DFT results

gaseous VF⁺, quartet, cation of: vanadium monofluoride; ωB97X-D3(BJ); zero-point energy: 0.049 eV; harmonic wavenumber: 791 cm-1
aqueous Al-O scission with H3PO4 as the etching species (AlF2(H2O)-OAl(OH)2(H2O) cluster for Al2O3), with 3 extra explicit water molecules and 1 M etchant, route where the new group first attaches to the metal; B3LYP-D4/C-PCM (remark: this method missed its lab check; the metal has fewer neighbors than in many solids, so may react far more easily than its film; the metal may hold too few waters; ωB97M-V's barriers on metals are below measured ones; forms with a further bridge, which can be much lower, were left out); Gibbs energy rise at 25 °C (between the two points that set ωB97M-V's barrier): 35.3 kJ/mol
diamond-cubic germanium (Fd-3m), substitutional As, charge state +1; r²SCAN; on-site force constant of As (in any direction): 10.5 eV/Å²
B–O bond scission by HF(aq) in the B(OH)F-OSi(OH)3 cluster model of borosilicate glass, associative attack at 1 molar etchant, with 3 more water molecules included explicitly; PBE0-D3(BJ)/SMD//B3LYP-D4 (remark: this method missed its lab check); Gibbs energy of the reactant complex relative to the separated reactants (25 °C): 15.4 kJ/mol; Gibbs energy of the first transition state relative to the separated reactants (B-F forms and H transfer, 25 °C): 35.3 kJ/mol; Gibbs energy of the first intermediate relative to the separated reactants (adduct, 25 °C): -10.5 kJ/mol; Gibbs energy of the second intermediate relative to the separated reactants (adduct, 25 °C): 10.2 kJ/mol; Gibbs energy of the third transition state relative to the separated reactants (B-O breaks, 25 °C): 31.0 kJ/mol; Gibbs energy of the product complex relative to the separated reactants (25 °C): 0.0 kJ/mol
gaseous SiH2(vinyl), name: dihydrido(vinyl)silicon; ωB97M-V//ωB97X-D3(BJ); change in the cation's energy on relaxing from the neutral's geometry: -0.75 eV; change in the anion's energy on relaxing from the neutral's geometry: -0.45 eV
cleavage of the Si–N bond of the silicon nitride cluster model Si(NH2)2(OH)-NHSiH3 by HF in aqueous solution, associative attack at 1 molar etchant, with 3 more water molecules included explicitly; PBE0-D3(BJ)/SMD//B3LYP-D4 (remark: this method missed its lab check); Gibbs energy of the fourth transition state relative to the separated reactants (Si-F forms, 25 °C): -6.8 kJ/mol; Gibbs energy of the fourth intermediate relative to the separated reactants (adduct, 25 °C): -57.9 kJ/mol; Gibbs energy of the fifth intermediate relative to the separated reactants (adduct, 25 °C): -17.9 kJ/mol; Gibbs energy of the sixth transition state relative to the separated reactants (H transfer, 25 °C): -13.4 kJ/mol; Gibbs energy of the sixth intermediate relative to the separated reactants (adduct, 25 °C): -10.8 kJ/mol; Gibbs energy of the product complex relative to the separated reactants (25 °C): -79.6 kJ/mol
hydroxylated (0001) surface of α-Al2O3 with a bridging OH density of 15.3 nm⁻², surface O atom (bonded to H and 2 Al, and to N of the adsorbate; donating 2 H bonds to O; level with the adsorbate-free surface's top heavy atom) beside intact adsorbed NH, surface coverage 0.73 nm⁻²; r2SCAN+rVV10 (remark: at best metastable, as a reacted form is lower); bond length O-H: 0.99 Å; shortest bond length O-Al: 1.91 Å; longest bond length O-Al: 2.09 Å; bond length O-N (to the adsorbate): 1.53 Å; shortest hydrogen-bond length from H to its acceptor (donated to O): 1.99 Å
Lu/Nb co-doped tetragonal ZrO2 (P42/nmc) with 3.12% Lu and 3.12% Nb on the cation sites, fully relaxed, single Zr30LuNbO64 SQS; HSE06 on r2SCAN+rVV10 geometries (remark: not checked against measurements); highest filled level relative to the polar Pca21 phase's (aligned at the anions): -0.17 eV; lowest empty level relative to the polar Pca21 phase's (aligned at the anions): 0.13 eV
wurtzite beryllium monoxide, Be-site Li, ground-state structure at each charge state q; HSE06 (remark: not checked against measurements); transition level above the valence band top at a hydrostatic volume change of -1.5% (0/-1): 0.874 eV; transition level above the valence band top at a hydrostatic volume change of +1.5% (0/-1): 0.894 eV; transition level above the valence band top at -2% biaxial strain in the (001) plane (0/-1): 0.756 eV; transition level above the valence band top at +2% biaxial strain in the (001) plane (0/-1): 0.897 eV; transition level above the valence band top at -1% strain under uniaxial stress along [100] in the most favourable orientation (0/-1): 0.865 eV; transition level above the valence band top at +1% strain under uniaxial stress along [100] in the most favourable orientation (0/-1): 0.885 eV
Cl on O's site in amorphous In-Ga oxide (In:Ga = 2:1), at an O site originally bonded to Ga at 1.90 Å, In at 2.14 Å, In at 2.20 Å, In at 2.43 Å, Fermi level at the conduction band minimum, against ½Cl2 and ½O2; HISS (remark: a learned potential made the glass; not checked against measurements; one site in one model); formation energy (charge +1): 2.77 eV
wurtzite-structure GaN with 16.7% of its cation sites occupied by Lu, (0001) film, in-plane biaxial strain -3%, a single quasi-random Ga40Lu8N48 configuration; r²SCAN (remark: the same calculation in r2SCAN+rVV10 missed its lab check); optical permittivity perpendicular to c: 5.50; optical permittivity along c: 5.80
fluorite CoSi2(110) with 8.3 O atoms per nm², deposited at random and annealed, average of 2 samples, 120 Å² surface supercell; PBEsol + Boltzmann transport (remark: the same calculation in r2SCAN missed its lab check on pure metals; the bare face reconstructs in this cell); diffuseness 1 - p of electron scattering (share of drift momentum lost, 0 if specular): 0.829; added resistivity times thickness per surface of a thick film (averaged over current directions): 14.07 μΩ cm nm; added resistivity times thickness per surface of a thick film (current along [1-10]): 15.09 μΩ cm nm; added resistivity times thickness per surface of a thick film (current along [001]): 13.05 μΩ cm nm
a 5-atom Ni cluster on monolayer WS2, unreacted with the surface; GGA-PBEsol (remark: the same calculation in r2SCAN+rVV10 missed its lab check); energy of the heaped or upright form less the flat-lying form: 0.56 eV
wurtzite zinc monoxide, O vacancy defect paired with O-site N, charge +1, atom: N with 4 Zn at 1.86 to 1.93 Å, part of the defect; r2SCAN ΔSCF (remark: such values missed their lab check); core-level N 1s binding-energy shift (relative to N on O's site at charge -1): 1.08 eV; initial-state part of the N 1s shift (relative to N on O's site at charge -1): 1.13 eV; final-state (screening) part of the N 1s shift (relative to N on O's site at charge -1): -0.05 eV
gaseous BiMe2⁺, singlet, cation of: dimethylbismuth; ωB97X-D3(BJ); Hirshfeld charge on the Bi atom: 0.90 e; Hirshfeld charge on each methyl ligand: 0.05 e
AlMe3 adsorbed on fluorinated β-Ga2O3(010), with 2.9 terminal F and 8.7 bridging F per nm², coverage 0.73 per nm², reacted: split into AlC2H6 (on F) and CH3 (on Ga), 1 Al-C bond opened; HSE06-D3//r2SCAN+rVV10 (remark: not checked against measurements; counts from the monomer, though the vapour can be largely dimers; the surface is metastable, as it has a lower form; other products may be lower); reactive adsorption energy from the gas (negative if exothermic): -3.55 eV
monoclinic hafnium(IV) oxide (P21/c), Hf-site Cu, charge -1, spin 1, about C1 symmetry, nucleus: O with 1 Cu at 1.92 Å and 2 Hf at 2.03 to 2.10 Å, 1.92 Å from the atom with the most spin, mean of 2 alike; r2SCAN on HSE06 geometries (remark: the ground state is unsure; in a test radical the isotropic part was over 25% off the all-electron value); isotropic ¹⁷O hyperfine coupling a: -35.8 MHz; axial ¹⁷O hyperfine coupling b (A∥ = a + 2b): -14.6 MHz
two-atom system of uncharged H and Ni in free space, zero of energy at infinitely separated atoms, lowest electronic state obtained; scalar-relativistic ωB97M-V (remark: not checked against measurements); interaction energy (0.6 Å apart): 30.09 eV; interaction energy (0.7 Å apart): 16.03 eV; interaction energy (0.8 Å apart): 8.078 eV; interaction energy (0.9 Å apart): 3.343 eV; interaction energy (1 Å apart): 0.486 eV; interaction energy (1.1 Å apart): -1.217 eV
non-crystalline InGaZnO4, O atom (bonded to 1 Ga and 3 Zn; 2.91 Å from the defect) at interstitial H (charge -1; as a hydroxyl; nearest metals Zn at 2.2 Å, Ga at 2.2 Å, Ga at 2.6 Å, Zn at 2.8 Å and In at 3.1 Å); r²SCAN (remark: such values missed their lab check; a learned potential made the glass; metals trap two of the electrons, and in HSE06 such forms are almost never as stable as charge +1; includes a lasting rearrangement of the glass); quadrupole coupling C_Q of ¹⁷O: -1.91 MHz; field-gradient asymmetry η: 0.55
La/Ta co-doped tetragonal Hf0.5Zr0.5O2 (P42/nmc) with 3.12% La and 3.12% Ta on the cation sites, fully relaxed, single Hf15Zr15LaTaO64 SQS; r2SCAN+rVV10; effective coordination number of La: 7.8; mean bond length of La: 2.395 Å; effective coordination number of Hf: 6.5; mean bond length of Hf: 2.136 Å; effective coordination number of Zr: 6.6; mean bond length of Zr: 2.151 Å
substrate-free ZrO2 film 6 cation layers thick, cut parallel to the (001) plane of the tetragonal P42/nmc crystal, Miller indices referred to a 3.6 × 3.6 × 5.2 Å cell, 1 NH3 adsorbed per 26 Å² surface cell on each side; PBEsol on r2SCAN+rVV10 geometries (remark: not checked against measurements); energy of the crystal that it was cut from relative to the bulk monoclinic (P21/c) phase: 78.7 meV per cation
decomposition of adsorbed Al(CH3CH(CH2)CH3)I2 to adsorbed AlI2 and CH3CH(CH2)CH3 on aluminum-terminated Al3Ta(110); harmonic transition-state theory on rev-vdW-DF2 (remark: this method missed its lab check on barriers; no saddle was found on the path); log10 of the forward rate constant in s⁻¹ (200 °C): 8.8; log10 of the forward rate constant in s⁻¹ (300 °C): 9.7; log10 of the forward rate constant in s⁻¹ (400 °C): 10.4; log10 of the backward rate constant in s⁻¹ (300 °C, per site at unit coverages): 13.1; log10 of the reaction probability per collision from the gas (300 °C): 0.0
otherwise hydrogen-terminated Si(001)-2×1 surface, reaction F* + H* → HF(g) (recombinative desorption) at the two atoms of one dimer (Si-F and Si-H), cell area 2.36 nm²; RPBE//r2SCAN+rVV10 (remark: not checked against measurements); reaction energy (to the separated products): 2.72 eV; reaction energy (to the adsorbed products, before desorption): 2.59 eV; desorption energy of the gaseous product: 0.12 eV
wurtzite gallium mononitride (P63mc), interstitial N paired with Ga-site Sn, charge state 0; r²SCAN (remark: such values missed their lab check); initial-state N 1s binding-energy shift from the perfect crystal (one atom 1.0 Å from the defect's centre): -0.47 eV; initial-state N 1s binding-energy shift from the perfect crystal (one atom 1.5 Å from the defect's centre): -0.47 eV; initial-state N 1s binding-energy shift from the perfect crystal (one atom 2.4 Å from the defect's centre): 0.23 eV; initial-state N 1s binding-energy shift from the perfect crystal (one atom 2.5 Å from the defect's centre): 0.25 eV; initial-state N 1s binding-energy shift from the perfect crystal (one atom 2.9 Å from the defect's centre): 0.23 eV; initial-state N 1s binding-energy shift from the perfect crystal (one atom 3.1 Å from the defect's centre): -0.26 eV
bixbyite In2O3 (Ia-3), interstitial Fe, with the pure elements as reservoirs; r2SCAN with HSE06 band edges (remark: a lower state may be missing; an unsure finite-size correction; not checked against measurements); formation energy with Fermi level in mid gap: -0.56 eV; most stable charge with Fermi level in mid gap: 3 e
bare Mo(110), dicarbonyl(methylcyclopentadienyl)(nitrosyl)molybdenum adsorbed on a full inhibitor layer of acetylacetone (enol) (bound by Hacac → C5H7O2* + ½ H2; 3.3 per nm²), 1.54 nm² cell; optB88-vdW//r2SCAN+rVV10 (remark: not checked against measurements); molecular adsorption energy (negative if bound): -0.77 eV
third transition state in the aqueous oxidation of the Ga-As bond of Ga(OH)2(H2O)-AsH2 (a cluster model of GaAs) by H2O2 with H3O⁺, 3 further explicit waters, etchant at 1 mol/L, its parts already together, multistep oxidation; at this point: Ga-As breaks; ωB97M-V/SMD//B3LYP-D4; Ga-As Wiberg bond order (bond to the leaving group): 0.36; intrinsic atomic orbital charge on the central Ga: 1.28 e; intrinsic atomic orbital charge on the leaving As: 0.71 e
3C-SiC (F-43m), O on C's site, in its lowest form at each charge; r²SCAN (remark: not checked against measurements); relaxation volume (charge +2, Fermi level at the valence band top): -1.2 Å³; relaxation volume (charge +2, Fermi level at the conduction band bottom): -2.1 Å³; slope of the formation energy with tensile biaxial strain in the (001) plane (charge +2, Fermi level at the valence band top): 24 meV/%; slope of the formation energy with tensile strain under uniaxial stress along [110] (charge +2, Fermi level at the valence band top): 13 meV/%
Pca21-phase ZrO2 in which Ge fills adjacent cation planes normal to b in turn, on 6.25% of the cation sites, no external stress, supercell composition Zr30Ge2O64; LDA (remark: not checked against measurements); mean optical permittivity: 5.43
pristine copper (111) substrate, surface Cu atom (bonded to 9 Cu, and to Cl of the adsorbate; level with the adsorbate-free surface's top heavy atom; one of 9 alike) beside reacted SbCl3 (split into Sb (on Cu) and 3 × Cl (on Cu)), surface coverage 1.14 nm⁻²; PBEsol ΔSCF on r2SCAN+rVV10 geometries (remark: its lab check passed, but had no case like this; other products may be lower); core-level Cu 2p3/2 binding energy (from the Fermi level, calibrated to one measured line): 932.65 eV; core-level Cu 2p3/2 binding-energy shift (relative to the substrate's own line): -0.16 eV
substitutional iridium on an niobium site in a-NbN, mean value over the sites sampled; r²SCAN (remark: not checked against measurements; a learned potential made the glass; some hops differ from the host atom's; some hops end in hardly any well; some hops don't start from their lowest state; sites were chosen for an easy hop of the host's atom); activation energy of the vacancy hop relative to Nb's own (barrier difference less binding): 0.09 eV
gaseous Te(SH), name: (sulfanyl)tellurium; r2SCAN-D4//ωB97X-D3(BJ) (remark: not checked against measurements); vertical ionization energy: 8.48 eV; vertical electron affinity: 1.77 eV; adiabatic electron affinity: 1.91 eV; anion vertical detachment energy: 1.92 eV